crystal  symmetry  method  result
strontium silver nickel oxide Sr3AgNiO5  Imm2  DFT-r2SCAN  magnetization M 0.00 μB/atom
lithium manganese rhodium phosphide Li2MnRhP2  P4/nmm  DFT-r2SCAN  magnetization M 0.00 μB/atom
actinium nickel iron oxide Ac2NiFeO6  Fm-3m  r²SCAN+U  magnetization M 0.60 μB/atom
double perovskite Sr2CaMoO6  -  r²SCANh  formation energy from the elements -2.92 eV atom⁻¹